Calculated properties

According to DFT (LDA), PbSnTe2 (space group P-6m2, No. 187) (superlattice, 4/4 stacking) has a N(E) within ~0.4 eV of EF of 0.159 states/eV per atom. According to DFT (LDA), TiMnCo4Sn2 (space group P4/mmm) (1 + 1 superlattice) has a N(E) within ~0.4 eV of EF of 0.722 states/eV per atom, a spin polarisation in the vicinity of the Fermi level of -3.96 % and a highest spin moment of any atom of 3.304 Bohr magnetons. According to DFT-PBEsol, Ta4ReWCr2 (space group Pmm2) has a N(E) within ~0.4 eV of EF of 0.722 states/eV per atom and a max. Γ phonon freq. (computed cell) of 274.5 cm⁻¹. According to TASK, Ta2AsP (space group Imm2) (1 + 1 superlattice) has a N(E) within ~0.4 eV of EF of 0.159 states/eV per atom. According to r²SCAN+SOC, SmNaTe2 (space group R-3m, No. 166) has a N(E) within ~0.4 eV of EF of 0.961 states/eV per atom, a highest spin moment of any atom of 5.144 Bohr magnetons and a maximum absolute site-resolved orbital moment m_orb of 1.088 Bohr magnetons. According to DFT (r2SCAN), CoCr3NbTa (space group P2/c, No. 13) (superlattice, 2/2 stacking) has a N(E) within ~0.4 eV of EF of 0.888 states/eV per atom, a spin polarisation in the vicinity of the Fermi level of -4.71 % and a highest spin moment of any atom of 1.443 Bohr magnetons. According to TM, MoCrB (space group P4/nbm, No. 125) (superlattice, 2/2 stacking) has a N(E) within ~0.4 eV of EF of 0.754 states/eV per atom. According to optB86b-vdW, PdPtHf6 (space group Pm-3, No. 200) has a N(E) within ~0.4 eV of EF of 1.080 states/eV per atom. At the DFT (r2SCAN) level, CoFe3Mo (space group Cm, No. 8) (remark: doubtful) shows a N(E) within ~0.4 eV of EF of 0.573 states/eV per atom, a spin polarisation in the vicinity of the Fermi level of -9.35 % and a highest spin moment of any atom of 2.728 Bohr magnetons. According to DFT (LDA), RhTi2 (space group I4/mmm, No. 139) has a N(E) within ~0.4 eV of EF of 0.677 states/eV per atom. At the hybrid DFT (HSE06) level, NiCoV2Si2 (space group P-6m2, No. 187) (superlattice, 1/1 stacking) shows a N(E) within ~0.4 eV of EF of 0.455 states/eV per atom. At the mBEEF level, niobium diselenide (space group R-3m, No. 166) shows a N(E) within ~0.4 eV of EF of 0.522 states/eV per atom. At the SCAN level, ordered Hf0.5Zr0.5Nb (space group Cmm2, No. 35) shows a N(E) within ~0.4 eV of EF of 1.409 states/eV per atom. At the DFT (r2SCAN) level, ordered Nb3Te0.5S0.5 (space group P-3, No. 147) (superlattice, 3/3 stacking) shows a N(E) within ~0.4 eV of EF of 0.530 states/eV per atom. According to AM05, ordered Ba0.5Sr0.5ZnSi (space group P4mm, No. 99) has a N(E) within ~0.4 eV of EF of 0.180 states/eV per atom. According to DFT (LDA), PbTi3 (space group Pm-3n, No. 223) has a N(E) within ~0.4 eV of EF of 1.572 states/eV per atom and a highest spin moment of any atom of 0.000 Bohr magnetons. At the DFT (r2SCAN) level, PdPtGe (space group P4/nmm, No. 129) shows a N(E) within ~0.4 eV of EF of 0.181 states/eV per atom. At the BEEF-vdW level, MnNb2Zr (space group P4/mmm, No. 123) shows a N(E) within ~0.4 eV of EF of 0.971 states/eV per atom. According to DFT (r2SCAN), HgAuAgLi2Hf (space group Pc, No. 7) (superlattice, 2/2 stacking) has a N(E) within ~0.4 eV of EF of 0.388 states/eV per atom. According to TM, Ti6ZnSn (space group P4/mmm) (1 + 1 superlattice) has a N(E) within ~0.4 eV of EF of 1.286 states/eV per atom. At the HSE12s level, Al4IrCu (space group P4/mmm, No. 123) (superlattice, 1/1 stacking) shows a N(E) within ~0.4 eV of EF of 0.343 states/eV per atom. According to N12, Y5C (space group R-3m) has a N(E) within ~0.4 eV of EF of 1.290 states/eV per atom. At the DFT-PBEsol level, WTaN (space group P4/nmm, No. 129) shows a N(E) within ~0.4 eV of EF of 0.270 states/eV per atom. According to vdW-DF-C09, ordered Hf0.5Zr0.5TiIr (space group Imm2, No. 44) (superlattice, 1/1 stacking) has a N(E) within ~0.4 eV of EF of 0.772 states/eV per atom.